6H-SiC (space group P63mc), Sn substituting for C (site 3 of 3), 1 in 24
functional: AM05
remark: doubtful: it includes the strain energy of another functional's geometry
substitutional energy: 7.80 eV

Co2NiAg (space group I4/mmm), (100) surface, 7.1 Å film
functional: PBEsol
work function φ: 4.68 eV

Nb3Pd2Al3 (space group P-62m)
functional: HSE06
mean atomic volume: 16.7 Å^3/atom

CaSn2Sb (space group P4/mmm), point defect V_Sn×, vs. pure elements, 32 atoms/cell
functional: LDA
remark: doubtful: it includes the strain energy of another functional's geometry
E_f: 0.47 eV

Cd2HgSSe2 (space group Cmc2_1)
functional: PET-MAD-S 1.6 (machine-learned potential)
polycrystalline shear modulus in the Voigt-Reuss-Hill approximation: 14.40 GPa
VRH-averaged elastic modulus E: 39.44 GPa
Poisson's ratio (Voigt–Reuss–Hill average): 0.370
isotropic aggregate VP: 3.381 km/s
transverse acoustic velocity vT in polycrystalline form: 1.536 km/s
Debye temperature from elastic wave velocities: 170.0 K

AcFBrI, freestanding sheet
functional: PBEsol
remark: doubtful
conduction band minimum below the vacuum level: 3.06 eV

ordered In0.5Ga0.5Se (space group P-1)
functional: PET-OMat-S (machine-learned potential)
enthalpy of formation: -0.50 eV atom⁻¹

RbCrC2O6 (space group R-3)
functional: PBEsol+DMFT
largest screened d-shell local moment in the paramagnetic phase: 2.954 Bohr magnetons
maximum instantaneous local moment of a d shell: 3.091 Bohr magnetons

Ba3Ga2 (110) surface (space group C2/c), film thickness 18.4 Å
functional: rev-vdW-DF2
work function φ: 2.34 eV

CsSbF4 (space group C2), (100) surface, 11.3 Å film
functional: mBEEF
remark: doubtful: it includes the strain energy of another functional's geometry
surface energy γ: 0.13 J m-2

NbNi2Al (space group P4/mmm)
functional: r²SCAN+rVV10
enthalpy of formation: -0.44 eV atom⁻¹

Mg2CdSe3 (010) surface (space group Cc), film thickness 12.7 Å
functional: HSE06
conduction band minimum below the vacuum level: 3.66 eV

tetragonal AgInS2
functional: HSE06
calculated widest band gap in the vicinity of the Fermi level: 1.467 eV
calculated HOMO-LUMO gap: 1.467 eV
experiment: band gap = 1.87 eV (chalcopyrite, direct)

Na2Pb2S3 (space group P-1), point defect Sb_Pb, 1 of 10 replaced
functional: HSE06
remark: doubtful: it includes the strain energy of another functional's geometry
substitutional energy: 1.58 eV

GaAlNP (space group Pmn2_1), point defect Ga_P×, 32-atom supercell
functional: sX-LDA
calculated widest band gap in the vicinity of the Fermi level: 0.405 eV
calculated HOMO-LUMO gap: 0.405 eV

CrPt6In (space group P4/mmm), point defect Mn_Cr, 1 of 4 replaced
functional: HSE06
DOS within ~0.4 eV of EF: 0.529 states/eV per atom
spin polarisation near the Fermi level: 13.06 %
total spin magnetic moment of the cell: 18.01 Bohr magnetons
largest local spin magnetic moment μ_spin: 4.374 Bohr magnetons